First-principles data

| Compound | Theory | Remark | Adsorption energy at the step's foot, from the free atom (negative if bound) [eV] |
|---|---|---|---|
| a single Ir adatom at an A step (with a square microfacet), with Ti in every second site of its edge, of Ir(111) | DFT-PBEsol | the same calculation in r2SCAN+rVV10 missed its lab check on metal adatoms; the added element's arrangement is assumed | -8.005 |
| a single Co adatom at a B step (with a triangular microfacet) of Co(0001) | r2SCAN+rVV10 | this method missed its lab check on metal adatoms | -4.590 |
| Cu/Cu(100), single adatom at a close-packed step with alternating Cu and Ni edge atoms | DFT-PBEsol | the same calculation in r2SCAN+rVV10 missed its lab check on metal adatoms; the added element's arrangement is assumed | -3.879 |
| one adsorbed Rh atom at a B-type step (triangular microfacet) of Rh(111) with an alternating Rh–Sb step edge | r2SCAN+rVV10 | this method missed its lab check on metal adatoms; the adatom is metastable, as it's lower once it enters or rearranges the surface; the slab's magnetism may be an artefact; the added element's arrangement is assumed | -4.924 |
| isolated Ti adatom on Ru(0001) at an A step (square microfacet) | DFT-PBEsol | the same calculation in r2SCAN+rVV10 missed its lab check on metal adatoms | -7.501 |
| single Rh atom adsorbed at a close-packed step of W(110) | DFT-PBEsol | the same calculation in r2SCAN+rVV10 missed its lab check on metal adatoms | -7.335 |
| single Al atom adsorbed at a close-packed step of Mo(110) | r2SCAN+rVV10 | this method missed its lab check on metal adatoms; the slab's magnetism may be an artefact | -5.025 |
| isolated Cu adatom on Ni(111) at an A step (square microfacet) | RPBE | the same calculation in r2SCAN+rVV10 missed its lab check on metal adatoms | -3.105 |